Computed values

- Hf2FeCu [Fm-3m]: PBEsol single-crystal elastic constant C12 132.3 GPa, single-crystal elastic constant C44 58.41 GPa, largest single-site spin moment (m_max) 0.480 μ_B, Poisson's ratio (Voigt–Reuss–Hill average) 0.355, polycrystalline longitudinal sound velocity 4.255 km s⁻¹, polycrystalline transverse sound velocity 2.015 km s⁻¹